Computed values

Crystal, Symmetry, System, experiment, Functional, Remark, Result
LuCl2Br, C2/m, -, -, HSE06+D3(BJ), -, calculated bandgap energy 5.62 eV
trigonal RbGeVCl6, "P312, no. 149", "(11-20) surface, 13.0 Å slab", -, HSE06, doubtful: it includes the strain energy of another functional's geometry, surface energy γ 0.06 J/m2
tetragonal actinium oxybromide (AcOBr), "P4/nmm, no. 129", "(100) surface, 10.7 Å slab", -, HSE06, -, ionisation energy 6.14 eV
SrLaCo, Cmcm, "(100) surface, 7.8 Å film", -, r²SCAN, doubtful, surface energy γ 0.59 J/m2
SrCuNiP2, I-4m2, "Co substituting for Ni, 1 in 5", -, r2SCAN+rVV10, -, substitution energy E_sub 0.58 eV
cubic IrSn2, "Fm-3m, no. 225", "lithium substitutional on tin, 1/16 substitution", -, rev-vdW-DF2, doubtful: it includes the strain energy of another functional's geometry, substitution energy E_sub 0.03 eV
Mo3Al2C, P4132, "(001) surface, 6.8 Å film", "bulk Mo3Al2C (β-Mn type, P4332): band gap 0 eV (a metal, no gap)", r²SCAN, -, calculated bandgap energy 0.00 eV
trigonal Li2TeCl6, "P-31m, no. 162", "two-dimensional (2D) nanosheet, 1-layer", -, HSE06+D3, -, calculated bandgap energy 3.86 eV
monoclinic AgGeTaO5, "C2/c, no. 15", "platinum substitutional on silver, 1/4 substitution", -, HSE06, -, calculated maximum gap around the Fermi energy 2.089 eV; calculated energy gap between occupied and unoccupied states 2.089 eV; total spin moment per cell 1 μB; largest local spin magnetic moment μ_spin 0.697 μB
trigonal ordered Hf0.5Ti0.5Br3, "P-31m, no. 162", "neutral vacant bromine site, 24-atom host supercell", -, r2SCAN+D3(BJ), -, mean outward NN displacement Δr around the defect 0.200 angstrom; maximum host-atom displacement 0.306 angstrom
Sr2RuRhGe2, P-4m2, "neutral Ru vacancy, 24-atom cell, from the pure elements", -, MS-PBEl, doubtful: it includes the strain energy of another functional's geometry, formation energy E_f 1.16 eV
rhombohedral CaMg2Pt9, "R-3m, no. 166", -, -, HSE06, -, "near-Fermi-level density of states (DOS, window half-width ≈ 0.4 eV) 0.480 states/eV per atom"
orthorhombic SrCaMg4As2P2, "Cmmm, no. 65", -, -, PBEsol, -, highest Γ-point phonon frequency of the simulation cell 388.3 1/cm
YbCeSe3, Cmcm, "(110) surface, 3.8 Å film", -, HSE06, doubtful: this k-mesh is coarse for a metal, ionisation energy 5.47 eV
monoclinic Ta2Mo3S5Se5, "Cm, no. 8", "two-dimensional (2D) nanosheet, 1-layer", -, rVV10, -, formation energy per atom -0.74 eV per atom
HfTe2, P-3m1, "neutral Hf vacancy, under -2.4% of biaxial strain in the (0001) plane, 27-atom cell", -, r2SCAN+rVV10, doubtful, "near-Fermi-level density of states (DOS, window half-width ≈ 0.4 eV) 0.360 states/eV per atom"